Calculated properties

orthorhombic Y3Ag4Sn4(121) surface (space group Immm), outermost layer Ag, subsurface Sn by r²SCAN => surface formation energy 0.9 J m-2
tetragonal MoSi(001) surface (space group P4/nmm), outermost layer Si, subsurface Mo by r²SCAN => surface formation energy 2.3 J m-2